First-principles data

| Formula | Symmetry | Case | Functional | Remark | Hole mass (harmonic mean over directions) [m_e] |
|---|---|---|---|---|---|
| Mo₃WTe₈ | Imm2, No. 44 | -2.4% [100] uniaxial strain, lateral dimensions fixed | rev-vdW-DF2 | doubtful | 0.651 |